Simulation summary

FH3Pb (Pnma, No. 62) by r2SCAN+D3(BJ) → mean electron mass 0.51 electron masses
Fe6In2SbSn (P-6m2, No. 187) by DFT-PBEsol → volume 15.9 Å³ per atom
C10H8Br2Cl2N2Pt (P-1, No. 2), under 2 GPa by r2SCAN+D3(BJ) → longest distance from C to its first shell of neighbours 1.384 Å, change in volume -9.774 %
NiPdRu2Sn4Ta4 (I-4, No. 82) by MACE-MPA-0 (machine-learned potential) → volume 19.3 Å³ per atom
Ba2PtIrSb2 (P-6m2) by WC → energy of formation -0.71 eV per atom
AlMg2Si2 (Immm, No. 71), uniaxial strain ∥ [010]: +1.6% by hybrid DFT (HSE06) → theoretical band gap 0.00 eV
TiZr3Co4 (Pmmm) by vdW-DF3-opt2 → volume 14.9 Å³ per atom
MnP-type zirconium monotelluride, shear strain of +1.5% between the [010] and [001] directions by DFT (r2SCAN) → density of states within about 0.2 eV of the Fermi level 0.391 states/eV per atom, energy relative to the unstrained cell 0.866 meV/atom, shear stress 0.743 GPa